Sc2W3O12 (Pbcn); HSE06 hybrid DFT; calculated minimum direct energy gap 5.87 eV